Crystal  System  Functional  Remark  Energy of removal at the most favourable site found, using surface ligands where any are needed [eV]
Si0.5Ge0.5(100)-(2×1), with one H on each dimer atom, after adsorbing 0.8 HF per nm²  removal of one surface atom as SiHF(g), 1.23 nm² cell  RPBE//r²SCAN+rVV10  not checked against measurements; a rebuilt layer, which a real surface needn't reach; an upper bound; one random arrangement of the alloy  3.23
rearranged OH-terminated amorphous InGaZnO4 with 5.2 OH/nm² replaced by F  removal of one surface atom as InF3(g), 1.16 nm² cell  r²SCAN+rVV10  not checked against measurements; an upper bound; one patch of a glass that a learned potential made  5.35
Cl-adsorbed NiSi(010) (7.1 atoms/nm² on the bare surface, Pnma setting with b shortest)  removal of one surface atom as Ni(g), 1.13 nm² cell  RPBE//r²SCAN+rVV10  not checked against measurements; a rebuilt layer, which a real surface needn't reach; an upper bound; the starting surface has a lower form  4.86
Si(110), with one H on each top Si atom, after adsorbing 3.2 HF per nm²  removal of one surface atom as SiF4(g), 1.25 nm² cell  rev-vdW-DF2//r²SCAN+rVV10  not checked against measurements; a rebuilt layer, which a real surface needn't reach; an upper bound  1.16
rearranged form of fluorinated monoclinic HfO2(-111), with F, after replacing 0.8 O per nm² by 2 F each  removal of one surface atom as HfF4(g), 1.31 nm² cell  HSE06//r²SCAN+rVV10  not checked against measurements; a rebuilt layer, which a real surface needn't reach; an upper bound  2.03
clean AlN(10-10) surface after uptake of 8.6 F atoms/nm²  removal of one surface atom as AlF3(g), 0.93 nm² cell  HSE06//r²SCAN+rVV10  not checked against measurements; a rebuilt layer, which a real surface needn't reach; an upper bound  6.33
TiN(111), with a full layer of O in the places of the next N, after adsorbing 12.9 F per nm²  removal of one surface atom as TiF2(g), 0.93 nm² cell  RPBE//r²SCAN+rVV10  not checked against measurements; a rebuilt layer, which a real surface needn't reach; an upper bound  4.34
bixbyite-type Y2O3(111) with 6.2 HF per nm² adsorbed on the clean surface  removal of one surface atom as H2O(g), 1.94 nm² cell  rev-vdW-DF2//r²SCAN+rVV10  not checked against measurements; a rebuilt layer, which a real surface needn't reach; an upper bound  0.73